Simulation summary

formula  space group  case  theory  remark  result
Ge1 Te2  I4/mmm  with the lattice vectors of SnTe<sub>2</sub>  DFT (LDA)  -  density of states within about 0.2 eV of the Fermi energy 0.523 states/eV per atom
Hf2 N3 Ru1  Immm  with the lattice vectors of Hf<sub>2</sub>NbN<sub>3</sub>  r2SCAN+SOC  -  density of states within about 0.2 eV of the Fermi energy 0.236 states/eV per atom
Au1 In1 Sn1  P2/m  -  optB86b-vdW  -  density of states within about 0.2 eV of the Fermi energy 0.372 states/eV per atom
Pt1 Rh2  I4/mmm  -  DFT (PBEsol)  -  density of states within about 0.2 eV of the Fermi energy 1.595 states/eV per atom; average Fermi velocity 4.231 10⁵ m/s; G<sub>H</sub> 144.0 GPa; E<sub>VRH</sub> 371.2 GPa; elastic stiffness constant C<sub>11</sub> 502.4 GPa; elastic stiffness constant C<sub>12</sub> 161.0 GPa
Zn5Si  P-62m  on the lattice of Cu5Si  DFT (PBEsol)  doubtful  density of states within about 0.2 eV of the Fermi energy 0.317 states/eV per atom
ordered Sn<sub>0.5</sub>Ge<sub>0.25</sub>Si<sub>0.25</sub>  P3m1  -  hybrid DFT (HSE06)  -  density of states within about 0.2 eV of the Fermi energy 0.084 states/eV per atom; G<sub>H</sub> 35.72 GPa; E<sub>VRH</sub> 88.81 GPa; elastic stiffness constant C<sub>11</sub> 104.3 GPa; elastic stiffness constant C<sub>12</sub> 36.07 GPa; elastic stiffness constant C<sub>13</sub> 26.32 GPa
P2 Sc1 Ti1  R-3m  pressure: 5 GPa  hybrid DFT (HSE06)  -  density of states within about 0.2 eV of the Fermi energy 0.402 states/eV per atom; average Fermi velocity 5.642 10⁵ m/s
ordered In<sub>0.5</sub>Al<sub>0.5</sub>Au  P4/mmm  -  r2SCAN+SOC  -  density of states within about 0.2 eV of the Fermi energy 0.360 states/eV per atom; average Fermi velocity 10.97 10⁵ m/s